Simulation summary

PBEsol on rescaled r²SCAN geometries run on cubic cobalt monosilicide (#198), isolated [111] nanowire with a diameter of 1.32 nm, made, modeled as a periodic Co49Si49 cell of 98 atoms (remark: this method missed its lab check on elements' work functions) finished: Φ = 4.72 eV
rev-vdW-DF2 run on adlayer of dmap on Al/Cu-terminated θ-CuAl2(101), 1.41 nm² cell, dmap: 1-dimethylamino-2-propoxide finished: work function for an areal density of 0.7 adsorbates per nm² = 3.44 eV, Δq_Bader per adsorbate (mean, negative for electron gain) at 0.7 nm⁻² = -0.99 e, work function for an areal density of 1.4 adsorbates per nm² = 2.68 eV, Δq_Bader per adsorbate (mean, negative for electron gain) at 1.4 nm⁻² = -1.06 e, work function for an areal density of 2.1 adsorbates per nm² = 2.68 eV, Δq_Bader per adsorbate (mean, negative for electron gain) at 2.1 nm⁻² = -0.99 e
PBEsol on rescaled r²SCAN geometries run on trigonal Pt2Al3 (#164), suspended (0001)-oriented film, 1.04 nm in thickness,, atomic layers: 10, termination: Al on Pt (both surfaces), as-cut outer layer spacing: 0.97 Å (remark: this method missed its lab check on elements' work functions) finished: Φ = 4.26 eV
rev-vdW-DF2 run on adlayer of NiCp on Al-terminated Ni2Al3(10-11), A = 1.93 nm² (remark: lies above a mixture of thinner and denser layers in rev-vdW-DF2) finished: work function for an areal density of 4.1 adsorbates per nm² = 4.06 eV, Δq_Bader per adsorbate (mean, negative for electron gain) at 4.1 nm⁻² = -1.60 e
rev-vdW-DF2 run on layer of adsorbed C2H5 on Al-terminated D0₂₃-ZrAl3(110), A = 1.47 nm² finished: work function for an areal density of 0.7 adsorbates per nm² = 4.26 eV, Δq_Bader per adsorbate (mean, negative for electron gain) at 0.7 nm⁻² = -0.71 e, work function for an areal density of 2.0 adsorbates per nm² = 4.32 eV, Δq_Bader per adsorbate (mean, negative for electron gain) at 2.0 nm⁻² = -0.70 e, work function for an areal density of 4.1 adsorbates per nm² = 4.44 eV, Δq_Bader per adsorbate (mean, negative for electron gain) at 4.1 nm⁻² = -0.69 e
rev-vdW-DF2 run on adsorbed MoCp on the Mo(110) surface, A = 1.12 nm² (remark: a lone adsorbate has a lower form) finished: work function for an areal density of 0.9 adsorbates per nm² = 4.47 eV, Δq_Bader per adsorbate (mean, negative for electron gain) at 0.9 nm⁻² = 0.05 e
r²SCAN run on TiSi2 (Fddd), free-standing 1.24 nm thick (111) film, with a the shortest axis and c the longest, 20 atomic layers, both faces Si-terminated and cut 0.28 Å above the next Si layer, with 4.4 N atoms/nm² adsorbed in an ordered layer on the top face (remark: this method missed its lab check on elements' work functions) finished: average work function of the top and bottom surfaces = 4.90 eV
rev-vdW-DF2//r²SCAN+rVV10 run on F-covered Au(111) at a coverage of 20.6 F atoms/nm², starting from the clean surface, cell area 0.87 nm² (remark: a rebuilt layer, which a real surface needn't reach; r2SCAN+rVV10 missed its lab check on level shifts) finished: electron work function = 7.64 eV, change in work function from the unmodified surface = 2.20 eV